{"compound": "Sn3H12GaN", "space_group": "R3m", "method": "PET-MAD-S 1.6+D3(BJ) (machine-learned potential)", "remark": "doubtful: the cell is unstable against strain in DFT", "elastic constant C11 [GPa]": 9.76, "elastic constant C12 [GPa]": 6.49, "elastic constant C13 [GPa]": 3.81, "elastic constant C33 [GPa]": 14.96, "elastic constant C44 [GPa]": 2.83}